Within r²SCAN, Ba replacing Mg in magnesium aluminium oxide spinel (Fd-3m) is found to have a distance from the Ba atom to its nearest neighbour, O (charge +1) of 2.20 Å, a displacement of the Ba atom from the lattice site (charge +1) of 0.16 Å, a distance from the Ba atom to its nearest neighbour, O (charge 0) of 2.25 Å and a displacement of the Ba atom from the lattice site (charge 0) of 0.01 Å.
Ba replacing Zr in antiferroelectric lead(II) zirconate was studied in HSE (remark: this charge state isn't settled), where its distance from the Ba atom to its nearest neighbour, O (charge -2) equals 2.41 Å and its displacement of the Ba atom from the lattice site (charge -2) equals 0.37 Å.
Ba replacing Si in sinoite (disilicon dinitride oxide) was studied in r²SCAN, where its distance from the Ba atom to its nearest neighbour, O (charge 0) equals 2.26 Å, its displacement of the Ba atom from the lattice site (charge 0) equals 2.37 Å, its distance from the Ba atom to its nearest neighbour, O (charge -1) equals 2.29 Å, its displacement of the Ba atom from the lattice site (charge -1) equals 2.24 Å, its distance from the Ba atom to its nearest neighbour, O (charge -2) equals 2.33 Å and its displacement of the Ba atom from the lattice site (charge -2) equals 1.46 Å.
Within HSE, Ba replacing Zr in monoclinic zirconium(IV) oxide (P2_1/c) is found to have a distance from the Ba atom to its nearest neighbour, O (charge -1) of 2.38 Å, a displacement of the Ba atom from the lattice site (charge -1) of 0.39 Å, a distance from the Ba atom to its nearest neighbour, O (charge -2) of 2.35 Å and a displacement of the Ba atom from the lattice site (charge -2) of 0.23 Å.
Within r²SCAN, Ba replacing Ga in IGZO (R3m) is found to have a distance from the Ba atom to its nearest neighbour, O (charge 0) of 2.31 Å, a displacement of the Ba atom from the lattice site (charge 0) of 0.09 Å, a distance from the Ba atom to its nearest neighbour, O (charge -1) of 2.39 Å and a displacement of the Ba atom from the lattice site (charge -1) of 0.49 Å.